Calculated properties

formula, system, theory, remark, standard reduction potential vs SHE [V]
reduction of neutral [WO2Cl(OH)(H2O)2] to the monoanion [WOCl(OH)3(H2O)]⁻ in water, -, ωB97M-V/C-PCM//B3LYP-D4 with no outer waters and a literature proton hydration energy, the same calculation in ωB97M-V/SMD missed its lab check, -0.20
aqueous half-reaction [Ce(NO3)(H2O)8]³⁺ + e⁻ ⇌ [Ce(NO3)(H2O)7]²⁺ + H2O, "ligand, in any protonation state: nitrate", r2SCAN-D4/SMD//B3LYP-D4 with 12 explicit outer waters, "the method's mean absolute error on like measurements is 0.30 V; Ce's f orbital was held fixed, which can move it by several kJ/mol", 1.38
aqueous [WF4(OH)(H2O)]⁰/⁻ redox couple, -, ωB97M-V/C-PCM//B3LYP-D4 with no outer waters and a literature proton hydration energy, the same calculation in ωB97M-V/SMD missed its lab check, -0.18
aqueous half-reaction [VO2F2(OH)]²⁻ + H⁺ + e⁻ ⇌ [VOF2(OH)2]²⁻, -, PBE0-D3(BJ)/SMD//B3LYP-D4 with 12 explicit outer waters, the method's mean absolute error on like measurements is 0.19 V, 0.90
"one-electron reduction of [Cu(C5H7O2)2(H2O)2] in water, yielding [Cu(C5H7O2)2]⁻ plus 2 free H2O", "ligand, in any protonation state: acetylacetonate", PBE0-D3(BJ)/SMD//B3LYP-D4 with no outer waters and a literature proton hydration energy, the same calculation in ωB97M-V/SMD missed its lab check; the method's mean absolute error on like measurements is 0.38 V, -0.46
the aqueous half-reaction [Cu(C6H5O3)(H2O)4]⁺ + e⁻ ⇌ [Cu(C6H5O3)(H2O)2] + 2 H2O, "ligand, in any protonation state: maltolate", PBE0-D3(BJ)/SMD//B3LYP-D4 with 12 explicit outer waters, the method's mean absolute error on like measurements is 0.19 V, 0.08
[TiF2(OH)3(H2O)]⁻ + H⁺ + e⁻ ⇌ [TiF2(OH)2(H2O)2]⁻ couple in water, -, PBE0-D3(BJ)/SMD//B3LYP-D4 with 12 explicit outer waters, the method's mean absolute error on like measurements is 0.19 V, -0.19
aqueous reduction [WO2F2(H2O)2] + H⁺ + e⁻ → [WOF2(OH)(H2O)2], -, LC-ωPBE-D3(BJ)/SMD//B3LYP-D4 with no outer waters, the same calculation in ωB97M-V/SMD missed its lab check; the method's mean absolute error on like measurements is 0.44 V, -0.35
aqueous half-reaction [Ce(C2O4)(H2O)6]²⁺ + H2O + e⁻ ⇌ [Ce(C2O4)(H2O)7]⁺, "ligand, in any protonation state: oxalate", PBE0-D3(BJ)/SMD//B3LYP-D4 with no outer waters and a literature proton hydration energy, the same calculation in ωB97M-V/SMD missed its lab check; the method's mean absolute error on like measurements is 0.38 V, 1.90
[TiOCl2(OH)(H2O)2]⁻ + H⁺ + e⁻ ⇌ [TiCl2(OH)2(H2O)2]⁻ couple in water, -, PBE0-D3(BJ)/SMD//B3LYP-D4 with 12 explicit outer waters, the method's mean absolute error on like measurements is 0.19 V, -0.11
aqueous half-reaction [Ni(H2O2)(O2)(H2O)4]⁺ + e⁻ ⇌ [Ni(HO2)2(H2O)4], "ligand, in any protonation state: peroxide", ωB97M-V/SMD//B3LYP-D4 with 12 explicit outer waters, "the method's mean absolute error on like measurements is 0.19 V; a ligand is largely a radical, so the oxidation state is only formal", 0.61
"0/−1 couple [CrF3(H2O)3]/[CrF3(H2O)2]⁻ in water, with H2O released", -, LC-ωPBE-D3(BJ)/SMD//B3LYP-D4 with no outer waters and a literature proton hydration energy, the same calculation in ωB97M-V/SMD missed its lab check; the method's mean absolute error on like measurements is 0.44 V; a structure keeps a stray imaginary mode, -0.71